At the OFR2 level, moncheite (platinum ditelluride) ((0001) in-plane biaxial strain of +2%, no out-of-plane cell relaxation) shows a DOS near E_F (about ±0.2 eV) of 0.416 states/eV per atom, an average v_F of 4.986 10⁵ m/s, a strain energy of 12.66 meV atom⁻¹ and a half-trace of the in-plane stress tensor (compression negative) of 3.919 GPa.
According to N12, the cadmium mercury zinc sulfide CdHgZn2S4 (Ama2) (remark: doubtful: it includes the strain energy of another functional's geometry) has a configurational energy (I-4 ordering taken as zero) of 16.39 meV atom⁻¹.